Calculated properties

[HSE06] polar Pca2₁ ZrO2 with cation-site fractions of 3.12% La and 3.12% Ta, at zero stress, single quasirandom Zr30LaTaO64 supercell without domain walls, tensor axes: 1 long axis, 3 along P (P = 0 in fluorite) (remark: not checked against measurements): elastic stiffness C11 = 323 GPa, elastic stiffness C22 = 394 GPa, elastic stiffness C33 = 383 GPa, elastic stiffness C23 = 130 GPa, elastic stiffness C13 = 93 GPa, elastic stiffness C12 = 126 GPa
[transition-state theory on r2SCAN+rVV10 (no better than guessing on published processes)] bare Ru(0001) vs. amorphous Si3N4, NH2 and NH densities 4.3 and 4.3 nm⁻², initial uptake of tetrakis(dimethylamido)titanium after the inhibitor aniline (100 Pa; a layer with a one-molecule gap in each cell wherever it stays), under 10 Pa of precursor (remark: this method missed its lab check on sticking probabilities; first steps on ideal surfaces, not a film's selectivity; one patch of a glass that a learned potential made; the slab has a lower form; this approach missed its lab check on selectivity; uptake on Ru(0001) may be too high): log10(R_Ru(0001)/R_Si3N4) for uptake at 150 °C = 3.3, log10(R_Ru(0001)/R_Si3N4) for uptake at 250 °C = 4.2, log10(R_Ru(0001)/R_Si3N4) for uptake at 350 °C = 4.8
[optB88-vdW//r2SCAN+rVV10] bare Ru(0001) slab, full inhibitor layer of HCOOH (bound by HCOOH → CHO2* + ½ H2), lateral cell area 1.57 nm², 7.6 molecules per square nanometre (remark: r2SCAN+rVV10 missed its lab check on layers' densities and losses): mean reaction energy per molecule = -1.45 eV, re-adsorption reaction energy of the least strongly bound molecule = -1.12 eV
[GGA-PBEsol] beryllium-doped wurtzite ZnO (25% of cation sites), (0001)-oriented film at -1% biaxial strain, single Zn36Be12O48 special quasirandom structure, monodomain (remark: not checked against measurements): elastic stiffness C11 = 240 GPa, elastic stiffness C12 = 132 GPa, elastic stiffness C13 = 113 GPa, elastic stiffness C33 = 259 GPa, elastic stiffness C44 = 48 GPa
[RPBE//rev-vdW-DF2] splitting of surface-bound SiCl2OC(CH3)(CHC(CH3)(O)) into surface-bound acac and SiCl2 fragments on the RhSi(011) slab terminated by silicon (structure type MnP, cell edges b < a < c), acac: acetylacetonate (remark: not checked against measurements): reaction energy relative to isolated adsorbed species, without coadsorbate interactions = 0.32 eV
[optB88-vdW//r2SCAN+rVV10] dimerized Si(100)-(2×1) surface saturated with one Cl atom per dimer atom, reaction SiH3Cl → SiH3* + Cl* (opening one of the surface's Si-Si bonds), in-plane cell area 1.18 nm² (remark: not checked against measurements): adsorbed-product state energy with respect to the isolated reactants = 1.43 eV
[r²SCAN] amorphous indium zinc oxide with an atomic In:Zn ratio of 5:1, Zn atom (bonded to 4 O; 3.55 Å from the defect) at an O vacancy holding one H (charge +1; as H on metal; the missing O was bonded to 4 In and 1 Zn; nearest metals Zn at 1.9 Å, In at 2.4 Å, In at 2.6 Å, In at 2.8 Å and In at 2.8 Å) (remark: such values missed their lab check; a learned potential made the glass): nuclear quadrupole coupling constant C_Q of ⁶⁷Zn = 17.6 MHz, EFG tensor asymmetry = 0.55
[RPBE] diffusion of the Al self-interstitial in bulk L12 Al3Sc (remark: not checked against measurements): Em = 0.05 eV
[B2GP-PLYP-D3(BJ)//ωB97X-D3(BJ)] O⁻ production by DEA to gas-phase ZrOCl2 with ZrCl2 as the neutral fragment (remark: not checked against measurements): thermodynamic threshold energy at 0 K = 6.32 eV
[transition-state theory on rev-vdW-DF2//r2SCAN+rVV10] bare Cu(111), reaction [C4H6O2]H* + RuO4 → [C4H6O2]ORuO2(OH)* at a full inhibitor layer of butanoic acid (bound by nPrCOOH → C4H7O2* + ½ H2; 6.1 per nm²), 1.48 nm² cell, gas at 10 Pa (remark: not checked against measurements; an unconfirmed saddle; with estimated vibrations): log10 of the back-reaction rate constant in s⁻¹ at 250 °C = -5.0, log10 of the reaction probability per impingement at T = 250 °C = -10.6
[transition-state theory on r2SCAN+rVV10] vitreous GeS2, reaction Ge-S + H2O → Ge-OH + H-S of one molecule with one Ge-S bond, one bond selected for low TS and product energies, r = 2.14 Å, CN(attacked Ge) = 3 S, CN(leaving S) = 2 Ge, angle at the leaving atom 100° (remark: not checked against measurements; a learned potential made the glass; may be several orders of magnitude too high; the attacked bond doesn't fully break; no tunnelling or back reaction): intrinsic rate constant at 25 °C with the molecule in place at the bond (log10 of the value in s⁻¹) = -6.6, log10 of the number of reactions per bond per second at 25 °C when equilibrated with the gas at 1 bar = -6.6
[ωB97X-D3(BJ)] gaseous BiO⁻, triplet, anion of: bismuth monoxide: zero-point energy = 0.044 eV, vibrational constant ωe = 706 cm-1
[HSE06] a vacancy of Ge in free-standing monolayer GeSe (puckered) (remark: the carrier is lower when delocalised; one charge is never the lowest in HSE06 (negative U); such values missed their lab check): donor level (+/0) above Ev = -0.49 eV, donor ionization energy (+/0) = 2.40 eV, Fermi-level position of the +1/0 charge-state transition, with the vacuum level as zero = -5.60 eV
[LAK] orthorhombic yttrium osmium boride (YOsB2) in Pnma, No. 62, r2SCAN-relaxed structure, b < a < c: (ρ₀λ)_a, constant mean free path = 29.3 ×10⁻¹⁶ Ω m², product of bulk resistivity and electron mean free path for current along b, with constant mean free path = 35.9 ×10⁻¹⁶ Ω m², resistivity–mean free path product for transport along c, constant-λ approximation = 40.9 ×10⁻¹⁶ Ω m², resistivity scaling figure of merit ρλ (constant-λ approximation, from orientation-averaged σ) = 34.7 ×10⁻¹⁶ Ω m²
[PBE0-D3(BJ)//ωB97X-D3(BJ)] gas-phase ion-pair formation e⁻ + Ir(hfac)(CO) → Ir(CO)⁺ + hfac⁻ + e⁻, hfac: hexafluoroacetylacetonato (remark: not checked against measurements): thermodynamic threshold energy at 0 K = 8.33 eV
[ωB97M-V//ωB97X-D3(BJ)] gaseous RhH(chd), name: (1,3-cyclohexadiene)hydridorhodium: Rh 4d contribution to the orbital occupied by the extra electron at the optimized anion geometry = 55 %, C 2p contribution to the orbital occupied by the extra electron at the optimized anion geometry = 37 %, fraction of the relaxed anion's excess-electron orbital outside the occupied free-atom shells = 5 %, root-mean-square (RMS) radius of the orbital occupied by the extra electron in the geometry-optimized anion = 1.8 Å
[ωB97X-D3(BJ)] gaseous ScCl2I⁻, doublet, anion of: dichloroiodoscandium: distance between the central Sc atom and a coordinating Cl atom = 2.387 Å, distance between the scandium and iodine atoms = 2.750 Å, angle subtended at Sc by two Cl atoms = 120 deg, chlorine–scandium–iodine angle = 120 deg
[CCSD(T)//ωB97X-D3(BJ)] gas-phase reaction between InF3 and SiH2 yielding the insertion product In(SiH2F)F2: enthalpy change of the reaction at 298 K = -352.5 kJ/mol
[r²SCAN] an O vacancy holding one H in amorphous In-Ga-Zn oxide (In:Ga:Zn = 3:1:1) (remark: a learned potential made the glass; not checked against measurements): spread (1σ) over sites in the reaction energy per H of H2 gas filling the vacancy, with charge 0 empty and +1 filled and the Fermi energy at the CBM = 0.39 eV, spread (1σ) over sites in the reaction energy per H of H2 gas filling the vacancy, with charge +2 empty and +1 filled and the Fermi energy at the CBM = 0.41 eV
[RPBE//rev-vdW-DF2] Mo(cyclo[CCHCHCHCHCH]) adsorbed on Mo(321) (remark: the same calculation in rev-vdW-DF2 missed its lab check): E_form (ref. Mo(s), CH4(g), H2(g)) = 6.82 eV
[RPBE on r2SCAN geometries] Mo on Ta's site in amorphous Cu50Ta50, mean over sites (remark: the same calculation in r2SCAN missed its lab check; a learned potential made the glass; some hops don't start from their lowest state; only 2 sites gave a value; sites were chosen for an easy hop of the host's atom): ΔQ relative to Ta self-diffusion (ΔEm − Eb, vacancy mechanism, Eb > 0 for attraction) = 0.53 eV
[r2SCAN+rVV10] polar orthorhombic (Pca21) ZrO2 with La on 6.25% of the cation sites and Ta on 6.25% of the cation sites, stress-free, one quasi-random Zr28La2Ta2O64 cell (remark: not checked against measurements): ε∞ (mean) = 5.07
[r²SCAN] amorphous indium zinc oxide with an atomic In:Zn ratio of 2:1, In atom (bonded to 5 O; to 6 O without the defect; 2.63 Å from the defect) at an O vacancy (charge +2; the missing O was bonded to 3 In; nearest metals In at 2.1 Å, In at 2.6 Å, In at 3.4 Å, In at 3.5 Å and In at 3.5 Å) (remark: not checked against measurements; a learned potential made the glass; without the cell's charged background, about 0.2 eV higher per unit of positive charge; with the core hole its sign may differ): initial-state contribution to the In 1s binding energy shift from the average over In atoms in the defect-free film = 0.19 eV, initial-state In 1s core-level shift (CLS) from the same atom's binding energy in the pristine structure = 0.59 eV
[transition-state theory on HSE06-D3(BJ)//r2SCAN+rVV10] Si(001)-(2×1):H surface, apart from the reacting sites, reaction CH3* + H* → CH4(g) (recombinative desorption) at facing atoms of two dimer rows (Ge-CH3 and Ge-H), in-plane supercell area 2.36 nm² (remark: r2SCAN+rVV10 missed its lab check on barriers; a state with two lone dangling bonds may have a lower, spin-polarized form): log10 of the rate coefficient in s⁻¹ for crossing the barrier from the path's starting point at 400 °C = -4.8, log10 of the rate coefficient in s⁻¹ for crossing the barrier from the path's starting point at 600 °C = -0.7, log10 of the rate coefficient in s⁻¹ for crossing the barrier from the path's starting point at 800 °C = 1.9, log10 of the rate coefficient in s⁻¹ for crossing the barrier from the path's starting point at 1000 °C = 3.7